First-principles data

At the RPBE//rev-vdW-DF2 level, the reaction of adsorbed BH3 with adsorbed F to give adsorbed BH2 and adsorbed HF on Mo(110) pre-covered with 7.1 F atoms per nm² (in-plane cell area 1.12 nm²) (remark: the layer rearranges into a higher form than its reference, and a lower one may exist; an adsorbed state may be short-lived) shows a reverse activation barrier from the separately adsorbed products of 0.29 eV.